First-principles data

MgPb3SnS5 (space group R3m), (11-20) surface, 6.1 Å film by TASK -> CBM depth below vacuum 3.11 eV
NiAgCu2 intermetallic (space group R3m) by LDA -> DOS near E_F (about ±0.2 eV) 0.559 states/eV per atom, ⟨v_F⟩ 5.213 10⁵ m/s
V4Ni5 (space group I4/mmm) by N12 (remark: doubtful: it includes the strain energy of another functional's geometry) -> ΔH_f -0.11 eV/atom
Ba3NiN2O (space group P4/mmm) by PBEsol (remark: doubtful: the moment doesn't fit the electron count, so bands are partly filled on this k-mesh) -> DOS near E_F (about ±0.4 eV) 0.325 states/eV per atom, spin polarization near E_F 1.99 %, largest on-site spin moment 0.868 μ_B
In2Ga6P7As (space group R3m) by B1WC -> calculated maximum gap around the Fermi energy 1.734 eV, calculated E_gap (HOMO-LUMO) 1.734 eV
cadmium oxide (CdO) (space group R3m), Cu_Cd defect (site 2 of 3), 1 in 21 by r²SCAN -> total spin moment per cell 1.074 μ_B, largest on-site spin moment 0.693 μ_B
mercury molybdenum oxide (Hg2Mo2O7) (space group P-1), Ag_Hg defect (site 2 of 2), 1 in 8 by DD-r2SCANH -> calculated E_gap (HOMO-LUMO) 1.575 eV, total spin moment per cell 0.997 μ_B, largest on-site spin moment 0.288 μ_B
Pt5Se7STe2 (space group P1), middle pair by LDA (remark: doubtful: it includes the strain energy of another functional's geometry) -> pair interaction energy (negative = attractive) -0.001 eV
Ta2CrS5Se (space group Cm), Bi_Se defect, 1 in 4 by r2SCAN+D3(BJ) (remark: doubtful: a label or description may not fit the structure that was computed) -> average of the 3 shortest interatomic distances from the doping site 3.049 Å
TaIrAl2 intermetallic (space group P4/mmm) by r2SCAN-L -> DOS near E_F (about ±0.4 eV) 0.260 states/eV per atom
HfZrCTe (space group P-3m1), neutral Hf_Zr defect, 32-atom cell, from the pure elements by OFR2 (remark: doubtful: it includes the strain energy of another functional's geometry) -> ΔE_f 0.21 eV
Pb4Sn4Se3Te5 (space group Cm) by vdW-DF2 -> calculated maximum gap around the Fermi energy 0.401 eV, calculated E_gap (HOMO-LUMO) 0.401 eV
Ba3SiCl2 (space group Immm) by PBE0 -> calculated maximum gap around the Fermi energy 0.743 eV, calculated E_gap (HOMO-LUMO) 0.743 eV
MnFe (space group P-6m2), Cr substituting for Fe, 1 in 18 by PBEsol -> DOS near E_F (about ±0.4 eV) 1.180 states/eV per atom
Sr2FeGa3 (space group P63/mmc) by r²SCAN (remark: not the ground state) -> DOS near E_F (about ±0.4 eV) 0.492 states/eV per atom, spin polarization near E_F -22.09 %, largest on-site spin moment 3.051 μ_B
francium cadmium chloride (FrCdCl3) (space group Pm-3m), In_Cd defect, 1 in 8 by PBEsol -> substitution energy 0.33 eV